DFT results

bare Cu(111), surface Cu atom (bonded to 9 Cu, and to Ru of the adsorbate; 0.2 Å below the adsorbate-free surface's top heavy atom) beside the adsorbed product of the step RuCp2 → Ru(C5H5)* + C5H5*, coverage 1.14 per nm² by r²SCAN ΔSCF on r²SCAN+rVV10 geometries (remark: its lab check passed, but had no case like this; the product may have lower forms) -> core-level Cu 2p3/2 binding energy (from the Fermi level, calibrated to one measured line) 932.87 eV, core-level Cu 2p3/2 binding-energy shift (relative to the substrate's own line) 0.06 eV, initial-state part of the Cu 2p3/2 shift (relative to the substrate's own line) 0.35 eV, final-state (screening) part of the Cu 2p3/2 shift (relative to the substrate's own line) -0.29 eV
H2S on the bare surface of amorphous InGaZnO4, coverage 0.86 × 10¹⁴ cm⁻², molecular state by r²SCAN+rVV10 (remark: one small patch, and a learned potential made the glass; at best metastable, as a reacted form is lower in r2SCAN+rVV10) -> shortest bond from adsorbate S to surface Ga 2.60 Å, shortest hydrogen bond (S-H···O, from the adsorbate's H to the acceptor) 1.87 Å, largest change in S-H bond length on adsorption 0.034 Å
complex of one oxygen vacancy and 2 fluorine atoms near the a-HfO2/a-InGa3Zn2O8 interface, 2.0 Å into the a-HfO2 from interface 1 by r²SCAN (remark: one site in one model; the glass itself may hold the carrier; includes a wider rearrangement of the stack; the same calculation in HSE06 missed its lab check) -> transition level above valence band of amorphous InGa3Zn2O8 (+2/0) 0.77 eV
clean (0001) surface of ruthenium, reaction Hf(NO3)4 → HfN4O12* (with its ring open) at a full inhibitor layer of aniline (bound by aniline → C6H6N* + ½ H2; 1.9 per nm²), less one molecule per cell,, in-plane cell area 1.57 nm², pressure of the gas 10 Pa by transition-state theory on r²SCAN+rVV10 (remark: not checked against measurements; from a constrained structure, not a true saddle; with estimated vibrations) -> log10 of the reaction probability per collision (250 °C) 0.0